First-principles data

Al₂InSi₃C₃N₃ [P31m, no. 157] / PBEsol+D3 (remark: doubtful: it includes the strain energy of another functional's geometry) / mixing enthalpy with respect to P3m1 AlSiCN and P3m1 InSiCN -14.84 meV per atom